First-principles data

gaseous AlMe2(vinyl), name: dimethyl(vinyl)aluminium / B2GP-PLYP-D3(BJ)//ωB97X-D3(BJ) (remark: not checked against measurements; the ion is at best metastable) / adiabatic electron affinity -0.02 eV / anion vertical detachment energy 0.67 eV
O vacancy occupied by a single H atom in a-In₂O₃ / HISS (remark: a learned potential made the glass; not checked against measurements) / standard deviation over sites of the reaction energy per H of filling the vacancy from H2 gas (charge 0 when empty and +1 when filled, Fermi level at the conduction band minimum) 0.42 eV / standard deviation over sites of the reaction energy per H of filling the vacancy from H2 gas (charge +2 when empty and +1 when filled, Fermi level at the conduction band minimum) 0.38 eV
amorphous In-Zn-O with In:Zn = 2:1, O atom (bonded to 2 In and 2 Zn at 1.91 to 2.17 Å), sample 1, generated by quenching, no defect introduced / r2SCAN (remark: such values missed their lab check; a learned potential made the glass) / quadrupole coupling C_Q of ¹⁷O -1.49 MHz / field-gradient asymmetry η 0.61
formation of SiH* and H* from SiH₂* on the Co/Si-terminated CoSi(100) slab at an initial coverage of 12.8 Si* per nm², surface cell area 1.17 nm² / harmonic transition-state theory on rev-vdW-DF2 (remark: this method missed its lab check on clean surfaces' barriers; the surface itself rearranges) / log10 of the forward rate constant in s⁻¹ (200 °C) 4.5 / log10 of the forward rate constant in s⁻¹ (300 °C) 5.9 / log10 of the forward rate constant in s⁻¹ (400 °C) 7.0
Si(110), with one H on each top Si atom, reaction B2H6 → B2H5* + H* (opening one of the surface's Si-Si bonds), 1.25 nm² cell, gas at 10 Pa / transition-state theory on rev-vdW-DF2//r2SCAN+rVV10 (remark: this method missed its lab check on sticking probabilities; with estimated vibrations) / log10 of the net rate per site in s⁻¹, ignoring competing reactions (150 °C) -27.2 / log10 of the net rate per site in s⁻¹, ignoring competing reactions (250 °C) -21.6 / log10 of the net rate per site in s⁻¹, ignoring competing reactions (350 °C) -17.9 / log10 of the net rate per site in s⁻¹, ignoring competing reactions (450 °C) -15.4
diamond (carbon), F at a substitutional site, spin state with total moment 0 μB for defect charge +1 and 1 μB for defect charge 0 / HSE06 (remark: such values missed their lab check) / emission width at 0 K (electron capture at charge +1) 0.36 eV / emission width at 0 K (hole capture at charge 0) 0.14 eV
methylated a-SiO₂ (SiOCH model) with 2.8 Si-CH₃ and 1.4 OH per nm², reaction C3H9Si* + H2O → C3H10OSi + H* at a full inhibitor layer of (dimethylamino)trimethylsilane (bound by SiMe3(NMe2) + H* → SiC3H9* + C2H7N; 0.7 per nm²), 1.45 nm² supercell / r2SCAN+rVV10 (remark: one patch of a glass that a learned potential made; the slab may have a lower form) / Si-O distance at the transition state (a bond that the reaction forms) 1.88 Å / H-O distance at the transition state (a bond that the reaction forms) 1.60 Å / O-H distance at the transition state (a bond that the reaction breaks) 1.01 Å / Si-O distance at the transition state (a bond that the reaction breaks) 2.08 Å / lower bound on the transition state's imaginary frequency 228 cm-1 / zero-point correction to the transition-state energy (relative to the separated reactants) 0.10 eV
surface step MoO₂Cl₂* + Si* → MoO₂Cl* + SiCl* on the (110) face of molybdenum / RPBE//rev-vdW-DF2 (remark: this method puts whole depositions too far uphill) / reaction energy (each species adsorbed separately) 0.01 eV
tetragonal P42/nmc ZrO₂ co-doped with Ta on 12.5% of cation sites and N on 6.25% of anion sites, unstressed, disorder represented by a single Zr₂₈Ta₄O₆₀N₄ quasirandom cell / r2SCAN+rVV10 / density 6.597 g/cm³ / effective polar phonon frequency 219 cm-1
amorphous In-Zn oxide (In:Zn = 1:1), In atom (bonded to 5 O; to 6 O without the defect; 2.69 Å from the defect) at an O vacancy (charge 0; the missing O was bonded to 3 In and 1 Zn; nearest metals Zn at 1.8 Å, In at 2.0 Å, In at 2.5 Å, In at 2.7 Å and Zn at 2.8 Å) / HSE06 on r2SCAN geometries (remark: such values missed their lab check, which had only other elements; a learned potential made the glass; the sign means little, as η is near 1) / quadrupole coupling C_Q of ¹¹⁵In 223 MHz
HfSiO4 (I41/amd), vacancy of O next to a vacancy of Si, charge -1, spin 1/2, about C1 symmetry, nucleus: Hf with 8 O at 1.99 to 2.41 Å, 2.13 Å from the atom with the most spin / DD-PBE0 on HSE06 geometries (remark: this charge is never the stable one) / net spin on the atom (in its Voronoi cell) -0.006 electrons
GeCl₄ adsorbate on a bare α-Al₂O₃(0001) slab, molecularly adsorbed at 0.73 per nm² / r2SCAN+rVV10 (remark: at best metastable, as a reacted form is lower in r2SCAN+rVV10) / deformation energy of the surface 0.08 eV / deformation energy of the adsorbate 0.09 eV / interaction energy of the deformed adsorbate and surface -0.95 eV / nonlocal dispersion term of the adsorption energy -0.39 eV / zero-point energy change on adsorption 0.02 eV / highest harmonic wavenumber of the adsorbate 439 cm-1